Crystal & Symmetry & System & Method & Remark & Result \\
\hline
the reaction AlBrCl2* → AlCl2* + Br* on Al-terminated Al3Ti(110) & - & - & harmonic transition-state theory on RPBE//rev-vdW-DF2 & - & log10 kf(200 °C) in s⁻¹ 11.0; log10 kf(300 °C) in s⁻¹ 11.3; log10 kf(400 °C) in s⁻¹ 11.5; base-10 logarithm of the per-site reverse rate constant in s⁻¹ at 300 °C and unit coverages 11.0; log10 of the reactive uptake coefficient per gas-surface collision at T = 300 °C 0.0 \\
a-Al2O3 between two TiN(001) contacts (5.2 extra O/nm²) & - & O atom (bonded to 2 Al at 1.82 to 2.02 Å and 1 Ti at 1.86 Å; bonded to the added Al; 2.0 Å into the amorphous Al2O3 from the electrode's outer plane) at Al on Ti's site (2.0 Å into the amorphous Al2O3 from the electrode's outer plane) in a stack & LAK ΔSCF on r2SCAN geometries & atoms' shifts narrowly missed their lab check; one small model of the interface; the stack has a lower, rebuilt form; includes a wider rearrangement of the stack; atoms move off their sites; the oxide's binding energies are probably too high & O 1s CEBE (zero at EF, scale calibrated to one measured line) 530.37 eV \\
vacancy of N in free-standing monolayer h-BN & - & - & HSE06 & the conduction band edge is a weakly bound state; such values missed their lab check & donor ionization energy (1+/0) 3.04 eV; (0/1−) level's depth below the conduction band minimum 0.93 eV \\
hexagonal CuInY & P-62m & structure optimized with r2SCAN & HSE06 & - & ρ₀λ product along a (constant mean free path approximation) 36.8 ×10⁻¹⁶ Ω m²; ρ₀λ product along c (constant mean free path approximation) 9.79 ×10⁻¹⁶ Ω m²; resistivity × mean free path (constant MFP, based on direction-averaged conductivity) 19.2 ×10⁻¹⁶ Ω m² \\
gas-phase reaction Al(Me-amd)I2 → Al(CH3NC(CH3)NCH2)I2 + H & - & Me-amd: N,N'-dimethylacetamidinate & a collision-limit estimate on ωB97M(2)//PBE0-D3(BJ) with Lindemann falloff & not checked against measurements & log₁₀ kub (s⁻¹), upper bound at T = 300 °C and p(N2) = 100 Pa -17.9 \\
monoclinic (P21/c) Hf0.5Zr0.5O2 with Gd on 12.5% of the cation sites and Ta on 12.5% of the cation sites & - & stress-free, one quasi-random Hf12Zr12Gd4Ta4O64 cell & LDA & not checked against measurements & min(apc, bpc, cpc) 5.084 Å; bpc (apc ≤ bpc ≤ cpc) 5.196 Å; longest edge of the pseudocubic cell 5.230 Å \\
gaseous Ru(EtCp) & - & name: (ethylcyclopentadienyl)ruthenium & binary-encounter-Bethe (BEB) theory on Hartree-Fock orbitals with an ωB97M-V threshold & not checked against measurements; Hartree-Fock's electronic state may differ from DFT's & electron-impact ionization rate constant (Maxwellian EEDF, Te = 2 eV) 2e-15 m³/s; electron-impact ionization rate constant (Maxwellian EEDF, Te = 3 eV) 9.5e-15 m³/s; electron-impact ionization rate constant (Maxwellian EEDF, Te = 5 eV) 4.3e-14 m³/s; electron-impact ionization rate constant (Maxwellian EEDF, Te = 10 eV) 1.8e-13 m³/s \\
P/Cu(111) & - & most favorable site, 2.0 P atoms nm⁻² & r2SCAN+rVV10 on rescaled rev-vdW-DF2 geometries & the same calculation in rev-vdW-DF2 missed its lab check on pure metals & P chemisorption energy (gas ref. PH3 − 3/2 H2, exothermic negative) -0.44 eV \\
intermediate complex in the ligand exchange HfI4 + AlH3 → HfHI3 + AlH2I in the gas phase & - & spin multiplicity 1, containing both the breaking and the forming bonds & PBE0-D3(BJ)//ωB97X-D3(BJ) & not checked against measurements & ΔH_298 with respect to the isolated reactants -120.7 kJ/mol \\
F dopant at the O site of amorphous Ga-Zn-O with cation ratio Ga:Zn = 1:1 & - & O site originally coordinated by Ga (1.79 Å) and two Zn (1.90, 1.95 Å), EF at the CBM, referenced to ½F2 and ½O2 & DD-PBE0 & a learned potential made the glass; not checked against measurements; one site in one model & E_form, charge state +1 0.23 eV \\
a free-standing (110) film of 8 cation layers cut from cubic (fluorite, Fm-3m) CeO2 & - & with 1 H2O taken up on each face per 42 Å² cell & r2SCAN+rVV10 & not checked against measurements; sensitive to the arrangement of H & layer-resolved ECoN, cation layer 7 from the higher-E_vac surface 7.8; layer-resolved ECoN, cation layer 8 from the higher-E_vac surface 6.0 \\
β-Si3N4 & P63/m & P on Si's site next to a vacancy of N, charge +1, spin 1/2, on the N site with 3 Si at a mean 1.74 Å, about C1 symmetry, nucleus: Si with 3 N at 1.72 to 1.75 Å, 3.1 Å from the atom with the most spin & PBEsol on HSE06 geometries & this charge is never the stable one; the isotropic part lacks core polarization & Fermi-contact hyperfine coupling a for silicon-29 -138 MHz; axial component b of the ²⁹Si hyperfine tensor (A∥ = a + 2b) -12.8 MHz \\
single Mo dopant replacing a host atom 4.5 Å under the Ti(0001) surface & - & - & rev-vdW-DF2 & this method missed its lab check on pure metals; magnetic, but relaxed without spin; run without spin, though it may be magnetic & substitutional formation energy E_form (Mo supplied by solid molybdenum, Ti removed to solid titanium) 0.42 eV \\
oxygen interstitial (O_i) in a-In-Ga-Zn-O with In:Ga:Zn = 1:4:1 & - & - & HSE06 & a learned potential made the glass; not checked against measurements, and a related check on crystals missed & site-to-site variation (standard deviation) of the 0/-2 defect level 0.25 eV; standard deviation over sites of the (0/-2) transition level above the valence band maximum 0.33 eV \\
low-cristobalite SiO2 (101) facet terminated by single silanols at 4.9/nm² & - & C atom (in C2H6Al; bonded to 3 H and Al; one of 2 alike) of the adsorbed product of the step O-SiMe3* + Al2Me6 → O-Al2Me5* + SiMe4 (earlier: SiMe3(NMe2) binds at O-H and loses NMe2 as HNMe2), 0.61 nm⁻² coverage & r2SCAN+rVV10 & the product may have lower forms & length of the shortest carbon–hydrogen bond 1.09 Å; maximum bond distance r_max(C–H) 1.10 Å; bonded C–Al distance 1.95 Å; z − z(top heavy atom of the adsorbate-free surface) 2.6 Å \\
gas-phase dissociative electron attachment e⁻ + ZrCl4(OMe2) → ZrCl3(OMe2) + Cl⁻ & - & - & PBE0-D3(BJ)//ωB97X-D3(BJ) & not checked against measurements & thermochemical threshold at 0 K 1.15 eV \\